Computed values

harmonic transition-state theory on rev-vdW-DF2 run on decomposition of adsorbed Ru(CH2CHCHCH2)(CO)3 to adsorbed Ru(CH2CHCHCH2)(CO)2 and adsorbed CO on Ru(0001) with 10.1 preadsorbed H atoms per nm², surface cell area 1.59 nm² (remark: this method missed its lab check on clean surfaces' barriers; the search may have missed a lower arrangement of the layer; may be too fast, as any rise to the separated fragments isn't counted) finished: log10 of the reactive uptake coefficient at 300 °C, excluding site blocking by the layer = 0.0
harmonic transition-state theory on optB88-vdW//rev-vdW-DF2 run on reaction MoHCp(CO)3* → MoHCp(CO)2* + CO* on Mo(110) precovered with 11.4 H per nm², surface cell area 1.75 nm² (remark: the same calculation in rev-vdW-DF2 missed its lab check on clean surfaces' barriers; the saddle has no imaginary mode on a rigid slab; DFT didn't follow the whole path; the saddle is mainly another motion than the bond's breaking; may be too fast, as any rise to the separated fragments isn't counted) finished: log10 of the reactive uptake coefficient at 300 °C, excluding site blocking by the layer = 0.0